Computed values

Calculations on C13H9N3O2 (space group P21) with r2SCAN+rVV10 yield a volume of 9.4 Å³/atom.
With HSE06, we obtain for Ra2PoO (space group P4/nmm, #129) a calculated band gap of 2.46 eV.
Calculations on Mg2AgBi (space group P4/mmm, #123) with r2SCAN yield an interband ε2 (3 eV) of 14 and an interband ε2 (5 eV) of 4.1.
Calculations on Sr3Ir8B6 (space group Fmmm, #69) with r2SCAN yield an energy of formation of -0.63 eV/atom.
Calculations on Cs2Zn4V4O15 (space group C2/c, #15) with r2SCAN yield an energy of formation of -2.29 eV/atom.
Calculations on Mo2GeB (space group P63/mmc) with r2SCAN yield a volume of 13.5 Å³/atom.
With r2SCAN, we obtain for ScZr2Ru (space group Immm, #71) a plasma frequency of 4.08 eV, a rms Fermi velocity of 4.63 ×10⁵ m/s, a resistivity times mean free path of 14.3 ×10⁻¹⁶ Ω m², a lowest plasma frequency of 3.81 eV, a highest plasma frequency of 4.53 eV and a resistivity times mean free path along best axis of 11.6 ×10⁻¹⁶ Ω m².
With r2SCAN+rVV10, we obtain for Sn2SiS4 (space group P2_1/c, #14) an electrons per atom (filled shells, Sn 5s) of 1.9, a band centre from the valence band top (filled shells, Sn 5s) of -4.98 eV, an electrons per atom (filled shells, Sn 5p) of 1.6, an electrons per atom (filled shells, Si 3p) of 2.2, an electrons per atom (filled shells, S 3p) of 4.6 and a band centre from the valence band top (filled shells, S 3p) of -2.72 eV.
With r2SCAN, we obtain for Li7Mg (space group Fm-3m, #225) a states at the Fermi level of 0.50 per eV per atom.
With r2SCAN, we obtain for Hf3CoRh2 (space group P4/mmm, #123) an elastic constant (C11) of 225 GPa, an elastic constant (C12) of 164 GPa, an elastic constant (C13) of 132 GPa, an elastic constant (C33) of 280 GPa, an elastic constant (C44) of 64.8 GPa and an elastic constant (C66) of 70.1 GPa.
Calculations on U3Co7B2 (space group P6_3/mmc, #194) with r2SCAN yield a mean Bader basin volume (U) of 17.9 Å³, a mean Bader basin volume (Co) of 11.2 Å³ and a mean Bader basin volume (B) of 7.3 Å³.
With r2SCAN + SOC, we obtain for AgZrO(AsO4) (space group C2/c, #15) a valence spin splitting of 0.00 meV, a valence spin splitting coefficient α of 0.00 eV Å, a conduction spin splitting of 0.00 meV and a conduction spin splitting coefficient α of 0.00 eV Å.
With r2SCAN+U, we obtain for Rb2Co(H2P2O7)2·2H2O (space group P-1) an elastic constant (C11) of 68.9 GPa, an elastic constant (C12) of 7.9 GPa, an elastic constant (C13) of 7.3 GPa, an elastic constant (C22) of 48.1 GPa, an elastic constant (C23) of 13.2 GPa and an elastic constant (C33) of 53.6 GPa.
With r2SCAN+rVV10, we obtain for C3H3NOS2 (space group P2_1/c, #14) an energy above hull of 171 meV/atom, a cohesive energy of 4.62 eV/atom and a density of 1.73 g/cm³.
With r2SCAN, we obtain for NiPdCu2 (space group Pmmn) a states at the Fermi level of 0.56 per eV per atom.
Calculations on Rb3Ac3UTe8 (space group R-3m) with r2SCAN+rVV10 yield a field gradient Vzz (Rb) of -2.36 ×10²¹ V/m², a field gradient's asymmetry (Rb) of 0.20, a quadrupole coupling size (Rb) of 7.61 MHz, a highest NQR line (Rb) of 3.83 MHz, a field gradient Vzz (Ac) of 8.80 ×10²¹ V/m² and a field gradient's asymmetry (Ac) of 0.16.
Calculations on MgCuAl3 (space group P21/m) with r2SCAN yield an interband ε2 (3 eV) of 11 and an interband ε2 (5 eV) of 3.2.
With r2SCAN, we obtain for ErV2Al20 (space group Fd-3m, #227) a mean Bader basin volume (Er) of 16.3 Å³, a mean Bader basin volume (V) of 15.1 Å³ and a mean Bader basin volume (Al) of 16.2 Å³.
Calculations on NaUSn2S6 (space group R3) with r2SCAN+rVV10 yield a mean electron mass of 2.20 m_e.
With r2SCAN+rVV10, we obtain for ordered RbI0.5Br0.5 (space group R-3m, #166) an electron mass (in the ab plane) of 0.37 m_e and an electron mass (along c) of 0.36 m_e.
With r2SCAN, we obtain for Zr4NiSn (space group P4/mcc) a nearest neighbours (Zr–Ni) of 2.75 Å and a nearest neighbours (Sn–Sn) of 2.80 Å.
Calculations on CaPb2SnBr8 (space group P2/m) with r2SCAN+rVV10 yield an energy above hull of 41 meV/atom, a cohesive energy of 3.25 eV/atom, a density of 4.83 g/cm³ and a formation energy with spin-orbit coupling of -1.218 eV/atom.
With r2SCAN+rVV10, we obtain for Na3Sr2UTe6 (space group C2/m, #12) a mean electron mass of 4.10 m_e.
With r2SCAN, we obtain for CrNiRh2 (space group Pmmm, #47) a quadrupole coupling size (Ni) of 11.6 MHz, a highest NQR line (Ni) of 5.88 MHz, a field gradient Vzz (Rh) of 1.18 ×10²¹ V/m² and a field gradient's asymmetry (Rh) of 0.29.